La2Rh2Au (space group P2/m) by HSE -> calculated E_g 0.0 eV
TaNi4Al5 (space group P4/mmm), (110)-oriented surface, 8.0 Å thick layer by SevenNet-l3i5 (machine-learned potential) -> specific surface energy 1.6 J m-2